First-principles data

A sheet of Ga6Te3Se2S was studied in PET-MAD-S 1.6 (machine-learned potential) (remark: doubtful: the cell and its end members may not have kept one structure), where its alloy formation energy referenced to the corresponding Ga$_2$TeSe and Ga$_2$TeS sheets equals -0.606 meV per atom.